Computed values

## In₂SiGeO₇ in No. 8, +1.6% uniaxial strain along [001]
PBEsol results
cell parameter a: 6.571 angstrom
lattice constant b: 8.716 angstrom
unit-cell edge length c: 4.926 angstrom
crystallographic density Dx: 5.325 g/cm^3
mean nearest-neighbour distance: 1.766 angstrom
minimum first-shell distance around O: 1.614 angstrom

## Ni₃CoGe₂Si₂ in No. 6, +1.5% biaxial strain in the (001) plane
PBEsol results
cell parameter a: 5.363 angstrom
lattice constant b: 3.312 angstrom
unit-cell edge length c: 5.643 angstrom
crystallographic density Dx: 7.229 g/cm^3
mean nearest-neighbour distance: 2.299 angstrom
minimum first-shell distance around Ni: 2.290 angstrom

## InNaO in P4/mmm, +2.4% biaxial strain in the (001) plane
PBEsol results
relative change in the (001) interplanar spacing: -0.467 %

## RuW in No. 65, on the lattice of WMo
WC results
density of states within about 0.2 eV of the Fermi energy: 1.298 states/eV per atom
average electron speed at the Fermi level: 4.094 10⁵ m/s

## Ge₂SiC in No. 115, +1% biaxial strain in the (100) plane
PET-MAD-S 1.6 (machine-learned potential) results
elastic strain energy: 2.383 meV atom⁻¹
mean in-plane stress (negative in compression): 2.305 GPa

## MoSn in P63mc
WC results
remark: doubtful
density of states within about 0.2 eV of the Fermi energy: 0.438 states/eV per atom

## gallium monosulfide, 2D sheet, +1.5% uniaxial strain in its plane, at right angles to a shortest lattice vector
PBE results
electron affinity χ: 3.61 eV

## PtBaGe in No. 187
MACE-MPA-0 (machine-learned potential) results
formation enthalpy: -0.78 eV/atom

## Ga₃NPSb in No. 156
PBEsol results
formation enthalpy: -0.02 eV/atom

## PtNi3GeSi3 in Pm
r2SCAN results
remark: doubtful: it includes the strain energy of another functional's geometry
formation enthalpy: -0.46 eV/atom

## SnSi3Ge4 in P3m1
GFN1-xTB (tight binding) results
calculated energy gap: 0.00 eV

## fluorite-type CuAl₂, started as I4/mmm
MACE-MPA-0 (machine-learned potential) results
formation enthalpy: -0.18 eV/atom
measured: CuAl2 (I4/mcm): formation enthalpy = -9.75 kcal/mol (298 K)